{"formula": "ZnSrAsF", "case": "(100)-oriented film, ~8 Å thick, outermost As replaced by P", "xc": "HSE06", "ionization potential [eV]": 3.99}
{"formula": "In2GaAlTe4", "sg": "I-42m", "case": "(100) surface, 4.1 Å film", "xc": "HSE06", "ionization potential [eV]": 5.54}
{"formula": "MoSeTe", "sg": "Pnnm", "case": "2D sheet, 3 monolayers", "xc": "r2SCAN", "ionization potential [eV]": 5.05}
{"formula": "HgCd2S2Te", "sg": "I-4m2", "case": "(100) surface plane, slab thickness = 8.6 Å", "xc": "vdW-DF3-opt1", "ionization potential [eV]": 5.46}
{"formula": "Ba2GeNAs", "sg": "P2_1/m", "case": "(010) surface plane, slab thickness = 6.3 Å", "xc": "HSE12", "ionization potential [eV]": 3.02}
{"formula": "NpI3", "sg": "P63/m", "case": "(0001) surface, 6.8 Å film", "xc": "optPBE-vdW", "remark": "not the ground state", "ionization potential [eV]": 5.19}
{"formula": "scheelite-type CaMoO4", "sg": "I41/a", "case": "(001) surface, 8.5 Å film", "xc": "HSE06@PBE", "ionization potential [eV]": 8.58}
{"formula": "AlGa2As3", "sg": "P31m", "case": "(10-10) surface plane, slab thickness = 6.0 Å", "xc": "GAM", "ionization potential [eV]": 5.24}
{"formula": "CdHg2Zn2Se5", "sg": "Imm2", "case": "(100) surface, 6.2 Å film", "xc": "vdW-DF2", "ionization potential [eV]": 5.31}
{"formula": "Ge2SnF8", "case": "2D sheet", "xc": "HISS", "ionization potential [eV]": 8.42}
{"formula": "GaAl2P2As", "sg": "Imm2", "case": "(010) surface plane, slab thickness = 5.9 Å", "xc": "HSE06@PBE", "ionization potential [eV]": 5.89}
{"formula": "PtLaI", "case": "2D sheet", "xc": "HISS", "ionization potential [eV]": 5.35}
{"formula": "SnPo", "sg": "F-43m", "case": "(110) surface plane, slab thickness = 10.2 Å", "xc": "r2SCAN", "ionization potential [eV]": 4.97}
{"formula": "Al2NP", "sg": "Pmc2_1", "case": "(110) surface plane, slab thickness = 9.0 Å", "xc": "r2SCAN+D3(BJ)-ATM", "ionization potential [eV]": 5.51}
{"formula": "Rb2CuAuCl2Br4", "sg": "I4/mmm", "case": "(100) surface, 14.8 Å film", "xc": "HISS", "ionization potential [eV]": 6.89}
{"formula": "TaZrN3", "sg": "Pnma", "case": "(100) surface plane, slab thickness = 5.7 Å", "xc": "HSE06", "ionization potential [eV]": 6.19}
{"formula": "Ag2InBS4", "sg": "I-4", "case": "(100) surface, 5.5 Å film", "xc": "r2SCAN", "ionization potential [eV]": 5.59}
{"formula": "ordered Cd0.6Zn0.4Te", "sg": "I-4m2", "case": "(100) surface plane, slab thickness = 4.5 Å", "xc": "HSE06", "ionization potential [eV]": 5.82}
{"formula": "KAg3Te2", "sg": "C2/m", "case": "(100) surface, 15.7 Å film", "xc": "r2SCAN", "ionization potential [eV]": 4.08}
{"formula": "Nb2Ba2O7", "sg": "C2/m", "case": "(110) surface plane, slab thickness = 12.4 Å", "xc": "r2SCAN", "ionization potential [eV]": 6.31}
{"formula": "CdO", "sg": "P63/mmc", "case": "(11-20) surface, 9.6 Å film", "xc": "r2SCAN+D4+SOC", "ionization potential [eV]": 5.39}
{"formula": "PtTl2Cl5Br", "sg": "I4mm", "case": "(100) surface plane, slab thickness = 13.8 Å", "xc": "r2SCAN", "ionization potential [eV]": 7.15}
{"formula": "ordered Mg0.5Zn0.5S0.5Se0.5", "sg": "P6_3mc", "case": "(10-10) surface plane, slab thickness = 10.4 Å", "xc": "N12-SX", "ionization potential [eV]": 6.13}
{"formula": "ZrO2", "case": "(001) film, about 8 Å thick", "xc": "LDA", "ionization potential [eV]": 7.46}
{"formula": "GaTlO2", "sg": "Ima2", "case": "(010) surface plane, slab thickness = 12.0 Å", "xc": "HSE06", "ionization potential [eV]": 5.28}
{"formula": "KCs2I3", "sg": "P-3m1", "case": "(11-20) surface plane, slab thickness = 10.5 Å", "xc": "HSE06", "ionization potential [eV]": 5.89}
{"formula": "MnNaRb2H6", "sg": "P-3m1", "case": "(11-20) surface plane, slab thickness = 5.9 Å", "xc": "r2SCAN", "ionization potential [eV]": 1.88}
{"formula": "Cd2ZnSe3", "sg": "Imm2", "case": "(010) surface, 6.3 Å film", "xc": "PBEsol", "ionization potential [eV]": 5.46}
{"formula": "Sc2S3", "sg": "R-3c", "case": "(10-10) surface, 3.7 Å film", "xc": "EV93", "ionization potential [eV]": 6.12}
{"formula": "ordered Hg0.5Zn0.5Se", "sg": "Pna2_1", "case": "(100) surface plane, slab thickness = 3.6 Å", "xc": "PBEsol", "ionization potential [eV]": 5.52}
{"formula": "SbPS4", "sg": "C222_1", "case": "(110) surface plane, slab thickness = 10.9 Å", "xc": "LDA", "remark": "doubtful: the cells may differ in a second way, such as a distortion that only some of them made, so their differences needn't come from the stated change", "ionization potential [eV]": 6.31}
{"formula": "InCrS3", "case": "Cl substituting for S (next to 1 Cr and 2 In) in a sheet, 1 in 12", "xc": "r2SCAN", "remark": "doubtful", "ionization potential [eV]": 5.46}